Simulation summary

We ran HSEsol on Pd8Si2P (C2/m) and found that its computed E_gap is 0.0 eV.